First-principles data

[rev-vdW-DF2] PF3 adsorbed on O-precovered Mo(110) with 6.8 O atoms per nm², slab area 1.75 × 10⁻¹⁴ cm² per cell: shortest bond from adsorbate P to surface Mo = 2.37 Å, longest F-P bond length within the adsorbate = 1.59 Å
[RPBE//r²SCAN+rVV10] otherwise clean Si0.5Ge0.5(001)-2×1 with its in-plane lattice constant fixed to that of Si (strain −2.0%), reaction Cl* + H* → HCl(g) (recombinative desorption) at the two atoms of one dimer (Si-Cl and Ge-H), slab model with a 2.36 nm² lateral cell (remark: not checked against measurements; one random arrangement of the alloy): reaction energy (to the separated products) = 1.82 eV, reaction energy (to the adsorbed products, before desorption) = 2.00 eV, desorption energy of the gaseous product = -0.17 eV
[r²SCAN+rVV10] layered hexagonal ZnO co-doped with 4.17 cat% Li and 4.17 cat% In, held flat, stress-free, Zn44Li2In2O48 SQS supercell, one configuration: effective coordination number of Zn = 4.4, mean bond length of Zn = 2.023 Å, effective coordination number of Li = 4.1, mean bond length of Li = 2.039 Å, effective coordination number of In = 4.9, mean bond length of In = 2.101 Å
[PBEsol] single Cu adatom on Ta(110) with 0.25 ML Co substituted into the top layer (remark: the added element's arrangement is assumed): energy change on exchange with a surface atom = 0.666 eV
[RPBE//rev-vdW-DF2] the reaction MoOBr4* → MoBr4* + O* on Mo/N-terminated β-Mo2N(001) (remark: this method puts whole depositions too far uphill): reaction energy (each species adsorbed separately) = -0.12 eV
[rev-vdW-DF2] SiH3N(CH3)2 adsorbed on Si-terminated TaSi2(10-12) (remark: some starts fell apart, so it may be short-lived): longest Si-H bond length within the adsorbate = 1.70 Å
[r²SCAN] monoclinic zirconium dioxide (space group P21/c, no. 14), ruthenium substituting for zirconium (Ru(Zr)), total spin moment of 1 μB in the -1 charge state and 0 μB in the -2 charge state (remark: such values missed their lab check): relaxation energy (charge -1, from the geometry of charge -2) = 0.89 eV, Huang Rhys factor (charge -1, from the geometry of charge -2) = 21, effective phonon energy (charge -1, along the -1/-2 configuration coordinate) = 34 meV, relaxation energy (charge -2, from the geometry of charge -1) = 0.77 eV, Huang Rhys factor (charge -2, from the geometry of charge -1) = 20, effective phonon energy (charge -2, along the -1/-2 configuration coordinate) = 30 meV
[ωB97M-V/C-PCM//B3LYP-D4] aqueous oxidation of the Si-Si bond of Si(OSiH3)(SiH3)2-SiH3 (a cluster model of silicon under its native oxide) by HO2⁻, 3 additional explicit water molecules, 1 M etchant, stepwise oxidation (remark: this method missed its lab check; the change with temperature is unreliable; rough, as its top isn't a saddle): log10 of the Eyring rate per bond in s⁻¹ (80 °C, 1 mol/L of etchant) = 7.5